Relaxed structures from a DFT study of interstitial O near the interface of SiO2 on Si3N4

They can include metastable forms and reference structures, such as a clean host or a free molecule. Learned potentials proposed many of the starting structures, and made any amorphous part.

A periodic cell (H11N81O76Si97, charge +1, net moment 1 μB), relaxed in r2SCAN:
265
Lattice="11.3 0 0 0 11.3 0 0.0291 0.0511 25.4063" pbc="T T T"
O 6.378 10.107 0.107
Si 6.883 8.568 0.21
Si 9.66 3.858 0.316
Si 3.242 9.746 0.271
N 1.81 6.467 0.357
O 10.309 10.619 0.359
O 11.168 3.321 0.496
N 10.717 7.84 0.462
O 9.376 5.448 0.567
O 4.986 5.943 0.801
N 4.212 8.382 0.808
N 1.686 9.289 0.827
Si 0.98 2.144 0.997
N 3.837 11.161 1.027
Si 6.048 4.796 1.151
Si 5.59 10.95 1.215
N 8.568 2.993 1.252
Si 3.433 3.79 1.347
N 6.315 1.119 1.449
Si 10.127 6.584 1.502
O 2.404 2.581 1.686
N 5.047 3.513 1.755
N 6.659 7.941 1.824
Si 10.416 11.143 1.94
Si 7.913 1.479 1.99
Si 1.649 6.186 2.007
N 0.053 5.574 2.141
N 0.344 1.128 2.173
N 8.913 0.292 2.423
N 2.797 4.987 2.362
N 7.16 5.244 2.393
Si 5.081 8.461 2.364
Si 1.351 9.248 2.537
Si 5.602 2.148 2.652
Si 8.104 3.836 2.721
N 5.277 10.105 2.75
N 11.07 9.819 2.835
Si 3.821 11.067 2.828
Si 7.424 6.889 2.929
N 9.175 7.058 2.948
N 1.575 7.609 3.089
H 10.356 9.16 3.116
N 7.158 2.535 3.298
N 2.421 10.275 3.443
H 3.623 7.035 3.504
N 4.359 1.302 3.591
Si 11.037 4.709 3.56
N 9.51 3.967 3.712
N 4.471 7.543 3.701
H 9.686 1.236 3.796
Si 0.625 1.791 3.831
N 0.895 3.508 3.821
Si 2.421 4.29 3.869
N 10.399 1.434 4.528
Si 9.698 6.782 4.602
N 6.88 7.223 4.599
N 2.455 5.724 4.743
N 11.204 6.088 4.736
Si 1.4 6.993 4.739
N 1.948 1.201 4.837
N 3.461 3.562 5.005
Si 1.901 10.775 5.043
Si 3.538 1.893 5.06
H 7.404 2.383 5.174
Si 5.266 7.199 5.178
N 8.569 5.541 5.335
Si 9.049 3.896 5.392
N 0.345 10.44 5.655
Si 10.284 0.348 5.779
N 8.014 2.688 5.943
N 9.249 7.834 5.883
Si 3.32 5.016 5.978
Si 7.813 6.862 6.015
N 4.878 5.69 6.059
N 1.883 7.761 6.221
N 3.089 10.189 6.192
H 10.912 4.928 6.291
N 8.922 10.721 6.29
H 5.566 10.71 6.413
N 5.102 8.306 6.546
N 10.209 4.254 6.596
N 4.171 1.567 6.66
Si 3.381 8.578 6.787
Si 9.301 9.143 6.932
Si 4.288 11.17 6.949
N 10.753 0.887 7.302
N 2.274 5.213 7.375
Si 0.386 10.675 7.357
Si 7.437 2.506 7.549
Si 5.788 5.294 7.479
N 7.003 6.584 7.463
N 6.049 3.569 7.664
Si 1.844 6.847 7.743
N 7.702 9.2 7.778
Si 7.979 10.939 7.762
N 6.785 0.897 7.927
Si 6.332 8.179 7.89
N 10.774 9.335 7.951
N 1.642 0.25 8.149
Si 4.647 2.573 8.079
N 0.553 3.21 8.245
Si 10.224 3.833 8.253
N 3.192 7.734 8.32
Si 0.529 1.528 8.408
N 8.909 2.754 8.493
Si 1.944 4.109 8.629
N 4.214 10.867 8.681
N 3.232 3.107 8.874
N 4.889 5.566 8.886
N 0.595 7.001 8.939
Si 5.648 0.4 9.243
N 8.877 11.217 9.201
Si 0.243 8.654 9.306
Si 2.598 10.998 9.44
N 10.189 4.938 9.547
Si 4.292 7.051 9.464
N 5.614 8.181 9.49
Si 9.395 1.516 9.604
N 5.073 1.89 9.704
H 5.246 5.003 9.651
N 1.696 9.581 9.876
N 11.089 1.34 9.973
H 9.323 4.961 10.068
N 1.676 4.853 10.165
Si 0.232 5.792 10.194
N 6.458 10.688 10.309
Si 3.548 2.326 10.424
N 2.406 1.018 10.678
Si 8.042 11.226 10.692
N 10.889 8.731 10.887
Si 5.855 9.181 10.868
N 8.426 1.632 10.994
N 3.827 6.529 11.044
H 8.773 7.105 11.028
Si 0.638 0.904 11.387
Si 2.897 5.049 11.36
Si 1.159 9.251 11.475
N 3.636 3.502 11.719
N 11.139 6.291 11.825
Si 9.95 7.589 11.763
O 7.034 8.786 11.945
N 4.449 9.212 11.926
N 8.689 10.806 12.248
Si 3.737 7.676 12.33
N 0.929 10.715 12.284
N 2.008 8.045 12.411
Si 9.059 1.221 12.512
N 10.767 1.64 12.607
O 2.192 5.436 12.783
O 5.561 4.771 12.923
Si 1.118 6.641 12.937
Si 7.426 9.981 13.023
N 6.069 11.1 13.054
Si 4.49 3.567 13.275
N 9.6 8.198 13.323
Si 4.593 10.276 13.339
H 10.176 9.008 13.537
O 3.24 11.152 13.547
O 5.374 2.275 13.623
O 8.01 1.684 13.688
N 4.627 7.083 13.76
Si 1.677 10.773 13.815
Si 5.988 5.995 13.897
O 7.433 6.791 13.866
Si 6.481 1.182 13.984
Si 0.083 1.912 14.158
O 1.14 3.122 14.249
O 0.8 6.895 14.517
Si 8.396 7.963 14.52
O 0.895 0.594 14.638
O 3.558 3.769 14.639
O 1.474 9.447 14.688
N 7.564 9.472 14.668
N 4.836 9.57 14.919
O 10.201 2.152 15.214
O 6.2 5.181 15.294
Si 4.491 7.941 15.258
O 6.374 0.556 15.497
Si 2.218 3.3 15.463
Si 1.493 8.036 15.461
Si 6.277 10.212 15.653
O 3.016 7.655 15.838
O 9.093 7.744 15.959
O 2.411 1.865 16.258
O 5.603 7.403 16.341
O 1.498 4.339 16.543
Si 6.306 5.967 16.698
Si 10.195 1.953 16.811
O 10.477 5.768 16.845
O 0.764 8.236 16.88
O 8.718 1.471 17.193
Si 9.273 6.77 17.235
O 0.062 0.947 17.272
O 7.79 6.093 17.346
O 6.163 9.964 17.264
Si 1.667 0.879 17.372
Si 0.15 4.627 17.448
O 1.942 10.554 17.487
O 10.504 3.333 17.556
O 5.432 5.086 17.689
Si 1.17 9.242 18.099
O 4.661 2.742 18.341
Si 7.94 1.76 18.569
O 7.248 3.225 18.577
O 2.235 1.545 18.743
Si 5.764 3.88 18.692
O 9.649 7.48 18.659
O 11.054 9.702 18.746
Si 5.815 10.738 18.65
O 4.353 0.118 18.783
O 6.807 0.677 18.796
O 0.458 5.029 18.978
Si 3.805 1.61 19.122
O 2.008 8.361 19.203
Si 9.963 8.809 19.546
O 9.02 1.505 19.748
O 8.547 9.548 19.772
O 6.011 9.781 19.957
O 5.667 4.606 20.123
O 3.731 6.488 20.122
Si 2.434 7.414 20.463
Si 0.667 4.919 20.568
O 3.906 2.104 20.66
O 1.742 3.73 20.788
Si 7.359 9.771 20.859
Si 4.759 5.59 21.018
O 1.25 6.387 20.972
O 10.586 8.667 21.056
Si 8.974 0.877 21.232
O 10.589 4.481 21.437
Si 3.098 3.211 21.509
O 7.66 11.247 21.524
O 10.259 11.271 21.557
O 2.877 8.37 21.707
O 3.926 4.537 21.936
O 5.652 6.589 21.903
O 7.311 8.622 22.008
O 8.996 2.239 22.133
Si 10.857 9.88 22.131
O 1.136 10.198 22.331
Si 10.082 3.362 22.51
O 6.938 3.911 22.578
H 6.728 2.982 22.697
O 2.707 2.415 22.842
Si 6.739 7.336 22.824
Si 2.201 9.144 22.943
O 11.325 2.564 23.069
O 7.918 6.219 23.151
O 10.178 9.438 23.524
Si 1.464 2.878 23.725
O 1.456 4.571 23.741
Si 7.648 4.748 23.741
O 1.276 8.098 23.784
O 9.253 4.017 23.957
O 3.67 6.513 24.003
O 3.248 9.779 24.021
N 6.1 7.728 24.366
Si 2.53 5.48 24.585
O 1.512 1.796 24.931
O 6.862 4.604 25.123
Si 4.681 7.167 25.128
Si 9.93 9.249 25.111
O 3.342 4.211 25.2
O 8.447 8.678 25.246
Si 1.076 7.983 25.38

A periodic cell (H11N81O76Si97), relaxed in r2SCAN:
265
Lattice="11.3 0 0 0 11.3 0 0.0291 0.0511 25.4063" pbc="T T T"
O 6.368 10.117 0.09
Si 6.876 8.578 0.207
Si 9.663 3.867 0.333
Si 3.237 9.751 0.268
O 10.315 10.62 0.344
N 1.806 6.469 0.359
N 10.712 7.84 0.447
O 11.172 3.321 0.48
O 9.379 5.46 0.541
O 4.983 5.941 0.787
N 4.208 8.391 0.798
N 1.682 9.289 0.824
Si 0.982 2.142 0.994
N 3.829 11.171 1.012
Si 6.052 4.805 1.159
Si 5.586 10.966 1.2
N 8.566 3.014 1.263
Si 3.431 3.794 1.346
N 6.31 1.137 1.432
Si 10.114 6.591 1.503
O 2.411 2.575 1.668
N 5.044 3.522 1.749
N 6.647 7.943 1.807
Si 10.41 11.146 1.931
Si 7.908 1.499 1.985
Si 1.636 6.179 2.013
N 0.041 5.568 2.137
N 0.345 1.123 2.162
N 8.9 0.295 2.387
N 2.789 4.985 2.358
N 7.157 5.256 2.393
Si 5.083 8.477 2.36
Si 1.342 9.249 2.537
Si 5.599 2.156 2.648
N 5.278 10.125 2.73
Si 8.108 3.854 2.757
N 11.06 9.818 2.821
Si 3.817 11.076 2.817
Si 7.412 6.906 2.943
N 9.166 7.088 2.913
N 1.566 7.608 3.095
H 10.35 9.164 3.125
N 7.15 2.54 3.294
N 2.421 10.274 3.434
H 3.47 7.299 3.521
N 4.352 1.308 3.581
Si 11.03 4.69 3.563
N 9.529 3.929 3.722
N 4.423 7.584 3.685
H 9.679 1.247 3.804
Si 0.624 1.784 3.828
N 0.905 3.495 3.8
Si 2.418 4.288 3.868
N 10.413 1.393 4.516
Si 9.65 6.741 4.577
N 6.819 7.354 4.562
N 2.427 5.716 4.747
N 11.175 6.08 4.721
N 1.949 1.193 4.834
Si 1.361 6.977 4.751
N 3.462 3.561 5.002
Si 1.9 10.768 5.041
Si 3.535 1.893 5.058
H 7.415 2.431 5.173
N 8.457 5.561 5.16
Si 5.236 7.244 5.152
Si 9.033 3.998 5.43
N 0.349 10.419 5.652
Si 10.286 0.332 5.78
N 8.03 2.722 5.94
Si 7.77 6.849 5.931
N 9.228 7.816 5.853
Si 3.316 5.019 5.972
N 4.868 5.705 6.034
N 1.867 7.744 6.233
N 3.084 10.176 6.188
N 8.924 10.703 6.282
H 10.852 4.985 6.356
H 5.567 10.709 6.386
N 10.198 4.255 6.619
N 5.074 8.31 6.559
N 4.17 1.556 6.657
Si 3.363 8.567 6.801
Si 9.284 9.108 6.906
Si 4.291 11.156 6.933
N 10.758 0.858 7.308
N 2.281 5.194 7.381
Si 5.79 5.292 7.442
N 6.999 6.577 7.416
Si 0.382 10.644 7.354
Si 7.459 2.503 7.534
N 6.056 3.562 7.654
Si 7.983 10.921 7.749
Si 1.838 6.821 7.751
N 7.693 9.189 7.765
N 6.793 0.885 7.915
Si 6.329 8.161 7.864
N 10.766 9.304 7.945
N 1.645 0.211 8.144
Si 4.667 2.563 8.073
Si 10.258 3.791 8.221
N 0.593 3.16 8.278
N 3.177 7.719 8.333
Si 0.542 1.495 8.412
N 8.924 2.72 8.492
Si 1.955 4.077 8.629
N 4.223 10.849 8.669
N 3.263 3.102 8.882
N 4.899 5.557 8.862
N 0.588 6.973 8.949
Si 5.661 0.382 9.226
N 8.875 11.189 9.196
Si 0.236 8.627 9.3
Si 2.607 10.97 9.43
Si 4.297 7.032 9.451
N 5.618 8.162 9.479
Si 9.402 1.487 9.593
N 10.22 4.865 9.561
H 5.262 4.988 9.618
N 5.091 1.868 9.702
N 1.696 9.558 9.876
N 11.088 1.281 9.975
H 9.337 4.913 10.047
N 1.697 4.838 10.167
Si 0.237 5.75 10.193
N 6.458 10.671 10.309
Si 3.564 2.303 10.414
N 2.418 0.994 10.672
Si 8.046 11.202 10.681
N 10.892 8.707 10.89
Si 5.86 9.16 10.851
N 8.432 1.605 10.99
N 3.849 6.506 11.042
H 8.782 7.072 11.034
Si 0.648 0.874 11.376
Si 2.913 5.029 11.353
Si 1.164 9.226 11.469
N 3.648 3.477 11.721
N 11.149 6.263 11.83
Si 9.962 7.559 11.761
O 7.032 8.762 11.941
N 4.455 9.192 11.922
N 8.694 10.779 12.243
Si 3.747 7.654 12.32
N 0.938 10.689 12.286
N 2.018 8.023 12.411
Si 9.068 1.193 12.501
N 10.775 1.611 12.607
O 2.213 5.417 12.784
O 5.574 4.748 12.927
Si 1.131 6.617 12.93
Si 7.428 9.96 13.011
N 6.074 11.08 13.054
Si 4.498 3.545 13.268
N 9.61 8.174 13.323
Si 4.598 10.256 13.328
H 10.173 8.996 13.519
O 3.249 11.136 13.55
O 5.385 2.258 13.631
O 8.022 1.657 13.686
N 4.639 7.063 13.758
Si 1.685 10.752 13.811
Si 5.997 5.976 13.894
O 7.444 6.768 13.868
Si 6.492 1.161 13.979
Si 0.091 1.888 14.151
O 1.146 3.101 14.247
O 0.814 6.871 14.515
Si 8.403 7.946 14.513
O 0.906 0.573 14.64
O 3.568 3.749 14.639
O 1.488 9.43 14.691
N 7.569 9.452 14.661
N 4.84 9.552 14.915
O 10.213 2.136 15.213
O 6.208 5.165 15.295
Si 4.5 7.923 15.252
O 6.384 0.537 15.495
Si 2.224 3.284 15.456
Si 1.505 8.014 15.454
Si 6.282 10.194 15.643
O 3.028 7.635 15.84
O 9.093 7.73 15.96
O 2.416 1.852 16.26
O 5.611 7.39 16.34
O 1.504 4.324 16.539
Si 6.312 5.954 16.695
Si 10.203 1.94 16.807
O 10.479 5.752 16.841
O 0.775 8.215 16.876
O 8.723 1.465 17.188
Si 9.276 6.756 17.232
O 0.065 0.931 17.275
O 7.794 6.076 17.349
O 6.165 9.951 17.258
Si 1.671 0.864 17.369
Si 0.156 4.615 17.444
O 1.946 10.539 17.484
O 10.512 3.319 17.555
O 5.432 5.077 17.687
Si 1.175 9.225 18.092
O 4.66 2.735 18.342
Si 7.943 1.753 18.563
O 7.248 3.216 18.57
Si 5.819 10.728 18.641
O 2.237 1.529 18.742
Si 5.764 3.872 18.691
O 9.653 7.466 18.656
O 11.056 9.686 18.734
O 4.358 0.111 18.779
O 6.81 0.668 18.784
O 0.461 5.021 18.973
Si 3.806 1.6 19.123
O 2.012 8.351 19.2
Si 9.965 8.798 19.541
O 9.021 1.5 19.742
O 8.549 9.539 19.76
O 6.016 9.775 19.95
O 5.671 4.602 20.12
O 3.732 6.479 20.12
Si 2.437 7.406 20.464
Si 0.666 4.911 20.566
O 3.904 2.095 20.66
O 1.747 3.727 20.778
Si 7.364 9.763 20.853
Si 4.765 5.585 21.017
O 1.249 6.381 20.966
O 10.586 8.659 21.049
Si 8.979 0.874 21.228
O 10.587 4.476 21.429
Si 3.098 3.206 21.509
O 7.665 11.241 21.512
O 10.262 11.263 21.541
O 2.878 8.364 21.704
O 3.932 4.529 21.93
O 5.656 6.589 21.894
O 7.316 8.615 21.997
O 9.002 2.234 22.127
Si 10.857 9.873 22.127
O 1.138 10.189 22.315
Si 10.079 3.364 22.515
O 6.943 3.91 22.58
H 6.7 2.994 22.728
O 2.705 2.416 22.841
Si 6.739 7.334 22.826
Si 2.2 9.14 22.943
O 0.031 2.568 23.056
O 7.919 6.219 23.144
O 10.175 9.437 23.515
Si 1.463 2.885 23.729
O 1.457 4.578 23.729
Si 7.653 4.75 23.748
O 1.275 8.096 23.78
O 9.255 4.016 23.949
O 3.664 6.517 23.999
O 3.242 9.785 24.013
N 6.095 7.734 24.356
Si 2.526 5.486 24.589
O 1.507 1.793 24.923
O 6.858 4.607 25.119
Si 4.678 7.172 25.127
Si 9.928 9.249 25.108
O 3.333 4.211 25.195
O 8.438 8.691 25.226
Si 1.071 7.983 25.381

A periodic cell (H11N81O76Si97, charge -2), relaxed in r2SCAN:
265
Lattice="11.3 0 0 0 11.3 0 0.0291 0.0511 25.4063" pbc="T T T"
O 6.183 10.063 0.071
Si 6.879 8.595 0.234
N 1.739 6.512 0.331
Si 3.21 9.736 0.305
N 10.679 7.971 0.438
O 10.365 10.722 0.442
N 8.768 1.984 0.489
O 8.677 6.338 0.492
Si 9.59 3.434 0.797
O 4.982 5.92 0.763
N 4.141 8.351 0.836
N 1.656 9.313 0.848
Si 0.987 2.092 1.116
Si 6.127 4.834 1.111
N 3.764 11.163 1.059
O 11.175 3.257 1.212
Si 5.498 10.906 1.222
Si 3.425 3.787 1.296
Si 9.908 6.757 1.44
N 6.297 1.008 1.455
O 2.501 2.482 1.615
N 5.06 3.527 1.67
N 6.618 7.977 1.839
Si 7.959 1.277 1.875
Si 1.506 6.171 1.952
N 11.15 5.67 2.053
Si 10.427 11.102 2.074
N 0.46 0.981 2.287
N 2.679 4.958 2.304
Si 5.034 8.448 2.37
Si 5.676 2.171 2.538
N 7.089 5.282 2.497
N 8.913 0.172 2.628
Si 8.257 3.984 2.642
Si 1.344 9.222 2.561
N 5.208 10.087 2.769
N 11.065 9.737 2.907
Si 3.794 11.085 2.853
N 7.319 2.579 2.964
Si 7.392 6.936 2.965
N 9.129 7.179 2.996
N 1.565 7.574 3.076
H 10.354 9.05 3.125
Si 11.014 4.702 3.478
H 3.569 7.032 3.505
N 2.414 10.251 3.486
N 4.407 1.332 3.582
N 4.421 7.529 3.708
N 0.906 3.51 3.819
N 9.551 3.94 3.784
Si 2.413 4.294 3.849
H 9.69 1.229 3.851
Si 0.645 1.786 3.874
N 10.423 1.435 4.574
Si 9.665 6.748 4.594
N 6.83 7.384 4.621
N 2.461 5.72 4.739
N 11.195 6.073 4.697
Si 1.376 6.968 4.718
N 1.985 1.201 4.879
Si 3.579 1.902 5.037
N 3.477 3.568 4.987
Si 1.905 10.774 5.062
H 7.418 2.42 5.161
N 8.479 5.57 5.218
Si 5.249 7.236 5.17
Si 9.045 4.002 5.433
N 0.356 10.438 5.691
Si 10.295 0.343 5.802
N 8.016 2.725 5.93
N 9.263 7.803 5.913
Si 3.329 5.01 5.96
Si 7.788 6.858 5.963
N 4.876 5.702 6.063
N 1.873 7.734 6.228
N 3.079 10.178 6.229
H 10.899 4.915 6.331
N 8.938 10.706 6.313
H 5.57 10.703 6.408
N 10.214 4.227 6.634
N 5.069 8.308 6.582
N 4.196 1.565 6.667
Si 3.359 8.562 6.804
Si 9.297 9.109 6.929
Si 4.293 11.161 6.945
N 10.753 0.861 7.349
N 2.285 5.185 7.381
Si 0.387 10.655 7.382
Si 7.462 2.503 7.53
Si 5.799 5.296 7.46
N 7.004 6.582 7.452
N 6.068 3.566 7.679
Si 1.838 6.813 7.738
N 7.693 9.193 7.792
Si 7.989 10.918 7.761
N 6.803 0.885 7.932
Si 6.326 8.164 7.87
N 10.778 9.315 7.982
Si 4.679 2.563 8.076
N 1.652 0.22 8.175
Si 10.263 3.79 8.232
N 0.6 3.163 8.315
N 3.169 7.711 8.344
Si 0.548 1.5 8.434
N 8.921 2.722 8.506
Si 1.969 4.077 8.634
N 4.233 10.857 8.689
N 3.274 3.097 8.892
N 4.9 5.553 8.881
N 0.598 6.968 8.963
Si 5.671 0.385 9.237
N 8.878 11.188 9.216
Si 0.257 8.622 9.315
Si 2.622 10.973 9.444
Si 4.294 7.031 9.453
N 5.611 8.165 9.49
Si 9.408 1.485 9.603
N 10.234 4.852 9.589
H 5.272 4.995 9.64
N 5.107 1.871 9.718
N 1.719 9.556 9.898
N 11.095 1.279 9.999
H 9.334 4.964 10.032
N 1.714 4.836 10.182
Si 0.252 5.745 10.204
N 6.46 10.671 10.329
Si 3.581 2.305 10.42
N 2.435 0.996 10.697
Si 8.049 11.198 10.694
N 10.917 8.7 10.914
Si 5.862 9.155 10.856
N 8.445 1.597 11.015
N 3.863 6.503 11.055
H 8.804 7.071 11.055
Si 0.667 0.864 11.387
Si 2.93 5.028 11.364
Si 1.19 9.219 11.486
N 3.689 3.487 11.722
N 11.168 6.257 11.849
Si 9.986 7.555 11.782
O 7.032 8.742 11.949
N 4.461 9.185 11.935
Si 3.769 7.641 12.335
N 0.962 10.68 12.305
N 8.701 10.756 12.251
N 2.041 8.014 12.432
Si 9.09 1.166 12.516
N 10.787 1.587 12.619
O 2.233 5.411 12.8
O 5.649 4.738 12.934
Si 1.151 6.611 12.947
Si 7.435 9.935 13.02
N 6.085 11.059 13.067
Si 4.562 3.539 13.25
N 9.623 8.169 13.345
Si 4.601 10.245 13.337
H 10.185 8.994 13.537
O 5.445 2.245 13.597
O 3.259 11.137 13.578
O 8.067 1.61 13.731
N 4.671 7.038 13.767
Si 1.694 10.741 13.836
Si 6.029 5.956 13.93
O 7.477 6.748 13.923
Si 6.521 1.135 13.99
Si 0.148 1.888 14.135
O 1.31 3.001 14.104
O 0.824 6.87 14.529
O 3.655 3.737 14.63
Si 8.427 7.945 14.55
O 0.873 0.534 14.666
O 1.52 9.413 14.712
N 7.569 9.438 14.673
N 4.839 9.522 14.908
O 10.354 2.323 15.219
O 6.208 5.139 15.335
Si 4.52 7.892 15.263
Si 2.287 3.252 15.388
O 6.374 0.517 15.502
Si 1.528 7.999 15.478
Si 6.266 10.173 15.647
O 3.048 7.594 15.839
O 9.125 7.764 15.996
O 2.43 1.844 16.242
O 1.518 4.333 16.371
O 5.62 7.355 16.359
Si 6.333 5.927 16.742
Si 10.263 2.028 16.803
O 10.476 5.723 16.758
O 0.827 8.199 16.909
O 8.725 1.641 17.028
O 0.064 0.934 17.241
Si 9.321 6.747 17.241
O 6.086 9.906 17.242
O 7.832 6.079 17.345
Si 1.675 0.868 17.37
Si 0.241 4.66 17.363
O 1.957 10.545 17.488
O 10.653 3.342 17.634
O 5.5 5.06 17.78
Si 1.249 9.206 18.133
Si 7.968 1.724 18.451
O 4.673 2.743 18.46
O 6.794 0.67 18.566
O 7.288 3.188 18.635
Si 5.795 10.737 18.615
O 2.232 1.549 18.732
O 9.746 7.413 18.667
O 4.345 0.128 18.826
Si 5.81 3.85 18.802
O 0.704 5.2 18.79
O 11.129 9.626 18.793
Si 3.781 1.608 19.205
O 2.18 8.367 19.189
O 9.105 1.236 19.477
Si 10.005 8.751 19.585
O 8.55 9.427 19.725
O 6.035 9.795 19.905
O 5.734 4.544 20.24
O 3.884 6.503 20.293
Si 0.729 4.997 20.407
Si 2.556 7.434 20.502
O 1.842 3.844 20.629
O 3.811 2.049 20.755
Si 7.377 9.744 20.823
O 1.313 6.449 20.897
O 10.598 4.553 21.043
Si 9.02 0.881 21.062
O 10.584 8.682 21.109
Si 4.862 5.528 21.19
O 7.717 11.238 21.39
O 10.307 11.313 21.483
Si 3.013 3.22 21.556
O 8.939 2.342 21.681
O 2.921 8.425 21.732
O 3.955 4.461 22.026
O 7.226 8.646 21.98
O 5.876 6.395 22.07
Si 10.878 9.947 22.136
Si 9.772 3.647 22.206
O 1.169 10.24 22.287
O 2.348 2.478 22.798
Si 6.862 7.358 22.944
O 10.983 2.902 22.994
O 8.633 4.453 22.952
Si 2.206 9.19 22.96
O 8.22 6.697 23.461
O 10.199 9.622 23.548
Si 1.118 3.051 23.679
O 1.359 4.713 23.7
O 1.245 8.167 23.773
O 3.63 6.555 23.999
O 3.231 9.819 24.05
Si 8.456 5.347 24.45
N 6.074 7.766 24.398
Si 2.469 5.531 24.572
O 1.146 1.994 24.913
O 9.8 4.506 24.973
O 7.044 4.682 25.145
Si 4.668 7.172 25.136
Si 9.927 9.399 25.138
H 9.125 1.364 25.211
O 3.252 4.242 25.164
O 8.389 9.06 25.266
Si 1.022 8.038 25.375
